Calculations on the reaction [C4H9O3P]H* + MoO2Cl2 → [C4H9O3P]MoO2Cl* + HCl at a full inhibitor layer of butylphosphonic acid (bound by BuPO3H2 + OH* → PC4H10O3* + H2O; 3.3 per nm²) on amorphous HfO2 with 6.7×10¹⁴ OH/cm² (1.19 nm² supercell) with HSE06-D3(BJ)//r2SCAN+rVV10 (remark: not checked against measurements; one patch of a glass that a learned potential made) yield an adsorbed-product state energy with respect to the isolated reactants of -0.45 eV. Calculations on SiF2I2* -> SiF2I* + I* on δ-Ni2Si(100) with Ni termination, in the b < a < c setting with rev-vdW-DF2 (remark: not checked against measurements; a bond is so stretched that an adsorbate may be little more than its pieces) yield a reaction energy E_rxn, non-interacting separate adsorbates of -1.98 eV.